Calculated properties

1. amorphous Ga2O3, O atom (bonded to 3 Ga; 3.15 Å from the defect) at an O vacancy (charge 0; the missing O was bonded to 3 Ga; nearest metals Ga at 1.1 Å, Ga at 1.7 Å, Ga at 2.6 Å, Ga at 3.1 Å and Ga at 3.5 Å): LAK on r²SCAN geometries (remark: such values missed their lab check; a learned potential made the glass) NQCC C_Q for ¹⁷O 5.85 MHz